Calculated properties

Task: estimate the r2SCANh result for MoZnN₂ (P6₃mc).
Answer: high-frequency dielectric constant ε_∞ 12.18, wavenumber of the lowest optical phonon at the Γ point 55 1/cm and highest zone-centre phonon wavenumber with the longitudinal-optical (LO) correction 894 1/cm

Q: What does Boltzmann equation in PET-OMat, on a structure that the potential relaxed and DFT didn't give for WTa₂EuSe₃S₃ (P6̄2m) (temperature: 300)?
A: The ratio of coherences' conductivity κ_C to total lattice thermal conductivity at 300 K (Boltzmann equation, machine-learned force field) is 1.26 %, the four-phonon scattering fraction for heat-carrying phonons at 300 K (BTE, MLIP) is 5.2 %, the phonon MFP at 50% of cumulative κ_L at 300 K from the Boltzmann transport equation with an MLIP is 41.6 nm, the MLIP lattice thermal conductivity in the a direction at 300 K from the phonon BTE is 7.63 W/(m·K), the lattice thermal conductivity along the b axis at 300 K from the Boltzmann transport equation with a machine-learning potential is 7.63 W/(m·K) and the lattice thermal conductivity κ_L in the c direction at 300 K from the phonon BTE with a machine learning interatomic potential is 1.92 W/(m·K).

Task: estimate the r2SCAN, from the Fermi surface result for Ta₂O₃N (Pn3̄m).
Answer: ⟨ħω_p⟩ 2.64 eV

Task: estimate the r²SCAN result for NiTaMgLiK₄As₄ (I222).
Answer: net spin moment 0.00 μB per atom

Task: estimate the harmonic phonons (r2SCAN, with PBEsol+U's Born charges) result for Sr2EuMgSi2O8 (P21/c).
Answer: lowest Γ-point optical phonon frequency (r2SCAN, negative if imaginary) 34 1/cm, ω_max(Γ) (r2SCAN, no LO-TO splitting) 1069 1/cm, r2SCAN minimum phonon frequency ω_min over cell-doubling modes (< 0 if imaginary) 35 1/cm, r2SCAN imaginary soft-mode frequency (most negative value, 0 if none) 0 1/cm, maximum phonon energy ħω_max (r²SCAN) 1070 1/cm and average phonon frequency ⟨ω⟩ calculated with r2SCAN 390 1/cm

Task: estimate the HSE result for ordered MoTe₁.₅Se₀.₅ (P6₃/mmc).
Answer: computed energy gap 1.19 eV

Experiment gives KF (Fm-3m) a thermal conductivity of 7.1 W/(m K) (NaCl structure, 298 K) and a thermal conductivity of 7.11 W/(m K) (273 to 293 K, at either 0 C or 20 C).
Task: estimate the Boltzmann equation in PET-MAD, on a structure that the potential relaxed and DFT didn't result for KF (Fm3̄m) (temperature: 300).
Answer: ratio of coherences' conductivity κ_C to total lattice thermal conductivity at 300 K (Boltzmann equation, machine-learned force field) 1.83 %, four-phonon scattering fraction for heat-carrying phonons at 300 K (BTE, MLIP) 26.1 %, phonon MFP at 50% of cumulative κ_L at 300 K from the Boltzmann transport equation with an MLIP 11.9 nm, MLIP lattice thermal conductivity in the a direction at 300 K from the phonon BTE 7.14 W/(m·K), lattice thermal conductivity along the b axis at 300 K from the Boltzmann transport equation with a machine-learning potential 7.14 W/(m·K) and lattice thermal conductivity κ_L in the c direction at 300 K from the phonon BTE with a machine learning interatomic potential 7.14 W/(m·K)

Task: estimate the GGA-PBEsol result for Re3OsN (P63mc).
Answer: formation energy per atom -0.11 eV atom⁻¹